wurtzite AlN (P63mc), interstitial N next to interstitial N, charge -2, Cs symmetry, local vibrational mode: the highest of 2 / r2SCAN / harmonic isotopic shift on replacing both ¹⁴N atoms of the defect with ¹⁵N: -21.8 1/cm / change in harmonic vibrational wavenumber when one ¹⁴N lying 1.52 Å from the defect's nitrogen is replaced by ¹⁵N: -7.7 1/cm